Task: estimate the HSE06 result for NiAuIn₄ in P4/mmm, No. 123 (remark: doubtful: it includes the strain energy of another functional's geometry).
Answer: E_f -0.23 eV atom⁻¹

Q: What does PBEsol give for MoGeSi in C2/m, No. 12?
A: The average volume per atom is 14.0 Å³/atom.

Q: What does rVV10 give for MgNbVO2F8 in Cm?
A: The compression modulus is 25 GPa.

Q: What does PET-MAD-S 1.6 (machine-learned potential) give for Y₃Sc₂Al₂N₇ in R3̄m, No. 166?
A: The compression modulus is 179 GPa.

Task: estimate the HSE12s result for TiPdCuGa in F-43m.
Answer: average volume per atom 14.2 Å³/atom

Task: estimate the PBEsol result for Nb₄B₂SnSb in P6̄m2, No. 187 (on the lattice of Nb4B2SnAs).
Answer: 300 K lattice-scattering resistivity in the basal plane 19.99 micro-ohm cm, phonon-limited electrical resistivity ρc at 300 K 16.11 micro-ohm cm, total EPC strength λ 0.207 and electron mean free path at 300 K 14.11 nm

Task: estimate the HSE06+D3(BJ) result for AlGa₃Se₄F₄ in P3m1, No. 156.
Answer: effective mass of electrons 0.23 m₀

Q: What does HSE06 give for Al3PSb2 in P3m1?
A: The average volume per atom is 26.2 Å³/atom.